the aqueous oxidation of the Zn-S bond of Zn(OH)(H2O)2-SH (a cluster model of ZnS) by Br2, 3 further explicit waters, etchant at 1 mol/L, multistep oxidation by r2SCAN-D4/SMD//B3LYP-D4 (remark: this method missed its lab check; the metal has fewer neighbors than in many solids, so may react far more easily than its film; the metal may hold too few waters; ωB97M-V's barriers on metals are below measured ones) → Δ‡G at 25 °C (greatest increase from the reactants or any preceding local minimum) 51.0 kJ mol⁻¹, log₁₀(k_TST/s⁻¹) per bond (25 °C, [etchant] = 1 M) 3.9